Simulation summary

With PBE0-D3(BJ)//ωB97X-D3(BJ), we obtain for the gas-phase dissociative electron attachment e⁻ + TiCp2Cl2 → TiCpCl2⁻ + Cp (remark: not checked against measurements) a thermodynamic threshold energy at 0 K of 0.80 eV. Calculations on the loss of H⁻ from CHI3 on gas-phase electron attachment to leave neutral CI3 with ωB97M-V//ωB97X-D3(BJ) (remark: not checked against measurements) yield a thermodynamic threshold energy at 0 K of 3.14 eV. With B2GP-PLYP-D3(BJ)//ωB97X-D3(BJ), we obtain for the loss of F⁻ from NiFCl on gas-phase electron attachment to leave neutral NiCl (remark: not checked against measurements; spin-contaminated; an electronic state is unsure) a thermodynamic threshold energy at 0 K of 1.87 eV. Calculations on the gas-phase dissociative ionization e⁻ + SnCl(NH2) → Sn(NH2) + Cl⁺ + 2 e⁻ with B2GP-PLYP-D3(BJ)//ωB97X-D3(BJ) (remark: not checked against measurements) yield a thermodynamic threshold energy at 0 K of 16.97 eV. With r2SCAN-D4//ωB97X-D3(BJ), we obtain for the gas-phase dissociative electron attachment e⁻ + SeF5 → SeF4⁻ + F (remark: not checked against measurements) a thermodynamic threshold energy at 0 K of -0.88 eV. Calculations on the gas-phase dissociative electron attachment e⁻ + Zn(OH) → Zn + OH⁻ with CCSD(T)//ωB97X-D3(BJ) (remark: not checked against measurements) yield a thermodynamic threshold energy at 0 K of 0.06 eV. With PBE0-D3(BJ)//ωB97X-D3(BJ), we obtain for the gas-phase DI channel e⁻ + MoH2F2 → 2e⁻ + MoHF2⁺ + H (remark: not checked against measurements; a ground state's spin is unsure) a thermodynamic threshold energy at 0 K of 11.54 eV. With ωB97M-V//ωB97X-D3(BJ), we obtain for the gas-phase dissociative ionization e⁻ + PH(NHMe)2 → P(NHMe)2 + H⁺ + 2 e⁻ (remark: not checked against measurements) a thermodynamic threshold energy at 0 K of 16.75 eV.